Calculated properties

the gas-phase reaction RuCp2 + SiF(OSiH3)3 → RuCpF + Si(OSiH3)3(cyclo[CHCHCHCHCH]), second reactant: a molecular model of a fluoride; surface modeled: silica by ωB97M-V//ωB97X-D3(BJ) (remark: not checked against measurements) => enthalpy of the singlet transition state for step 2 of 2 relative to the separated reactants at 298 K 231.6 kJ/mol